Simulation summary

crystal & symmetry & system & theory & remark & result \\
\hline
aqueous cleavage of the Si-Si bond of Si(OH)3-SiH2CH3 (a cluster model of carbon-doped silicon) by water & - & in neat water with 3 additional explicit waters, associative route & r2SCAN-D4/SMD//B3LYP-D4 & this method missed its lab check & ΔG$_{RC}$ relative to isolated reactants (T = 25 °C) 8.4 kJ mol⁻¹; Gibbs energy change at 25 °C on going from the separated reactants to transition state 1 (Si-O formation accompanied by 3 H transfers) 94.4 kJ mol⁻¹; free energy ΔG of the reaction intermediate referenced to infinitely separated reactants (adduct, 25 °C) 51.9 kJ mol⁻¹; Gibbs free energy change from the separate reactants to transition state 2 (Si–Si bond rupture with 4 H transfers) at 25 °C 115.6 kJ mol⁻¹; free energy of the product complex with respect to the isolated reactants at 25 °C -103.0 kJ mol⁻¹ \\
a-In–Ga–Zn–O with cation ratio In:Ga:Zn = 1:1:2 & - & O atom (of those within 4 Å) whose 1s level changes most at an O vacancy (charge 0) & LAK with a full core hole on r2SCAN geometries & such values missed their lab check; a learned potential made the glass; some sites may ionize in a larger cell; some sites aren't minima in HSE06; some sites include a lasting rearrangement of the glass & per-atom defect-induced shift of the O K-edge onset, averaged over the 3 O sites coordinated by 1 In, 1 Ga and 1 Zn -0.01 eV; per-atom defect-induced shift of the O K-edge onset, averaged over the 7 O sites coordinated by 1 In, 1 Ga and 2 Zn -0.12 eV; O K-edge XANES onset energy shift with respect to the same atom in the defect-free host, averaged over the 3 sites where the absorber is bonded to 1 In and 3 Zn -0.17 eV; defect-induced shift of the O K-edge XANES centroid for the same atom (mean of 32 sites) 0.00 eV; O K-edge XAS center-of-mass shift relative to the same atom with no defect (bottom of the range over 32 sites) -0.37 eV; O K-edge XAS center-of-mass shift relative to the same atom with no defect (top of the range over 32 sites) 0.65 eV \\
otherwise H-terminated Si(110) & - & reaction SnH3* + H* → SnH2* + H2(g) (elimination from an adsorbed fragment; the group's H leaves with the other site's H) at two bonded surface atoms (Si-SnH3 and Si-H), 1.25 nm² supercell & r2SCAN+rVV10 & not checked against measurements & reaction energy to separated products at the most favourable site found 1.33 eV \\
zircon-type hafnium(IV) silicate & - & hydrogen–vacancy defect pair (H$_{\mathrm{i}}$–V$_{\mathrm{O}}$), charge +1, atom: Hf with 7 O at 2.02 to 2.27 Å and 1 H at 2.31 Å, 2.3 Å from the defect & HSE06 ΔSCF on r2SCAN geometries & such values missed their lab check, which had only other elements; the H fills the vacancy; the frozen core may make Hf's shifts 10 to 20% too large & Hf 4f XPS chemical shift relative to the defect-free host 0.56 eV \\
hydroxylated wurtzite ZnO(0001), with 5.6 bridging OH per nm² & - & Hf atom (bonded to 3 N and C, and to 2 O of the surface) of intact adsorbed HfCp(NMe2)3, coverage 0.92 per nm² & HSE06 ΔSCF on r2SCAN+rVV10 geometries & not checked against measurements; the slab has an unscreened polarization field; partly dissociated, with a bond stretched by over 18%; a bond of the surface opens; less sure for a transition metal in a compound & Hf 4f7/2 binding energy shift with respect to Hf coordinated by 3 N and 5 C in gas-phase CpHf(NMe2)3 -2.28 eV \\
monoclinic hafnium(IV) oxide & - & tantalum–scandium defect pair (Ta$_{\mathrm{Hf}}$–Sc$_{\mathrm{Hf}}$), charge -1, spin 1/2, about C1 symmetry, nucleus: O with 1 Hf at 2.01 Å, 1 Ta at 2.02 Å and 1 Sc at 2.15 Å, 2.02 Å from the atom with the most spin & r2SCAN on HSE06 geometries & - & ¹⁷O quadrupolar coupling constant C$_Q$ -1.43 MHz; N↑ − N↓ in the atom's Voronoi cell 0.037 electrons \\
copper & Fm$\bar{3}$m & Bi impurity on the (111) surface, Bi adsorbed at a terrace fcc site, one atom every 7.6 Å along the step direction, unreconstructed stepped (332) surface with 11.7 Å wide terraces separated by close-packed, {111}-microfaceted B steps & PBEsol & not checked against measurements; on a coarse k-mesh & relative energy ΔE with respect to the preferred terrace adatom site 0.02 eV \\
wurtzite BeO & P63mc & B on Be's site next to F on O's site, charge -2 & r2SCAN & such values missed their lab check, which had only other elements; functionals differ on Be's initial-state shifts & initial-state Be 1s core-level shift ΔE$_B$ with respect to the perfect crystal for the atom at 3.5 Å from the defect centre -1.07 eV; initial-state Be 1s core-level shift ΔE$_B$ with respect to the perfect crystal for the atom at 4.0 Å from the defect centre -1.50 eV \\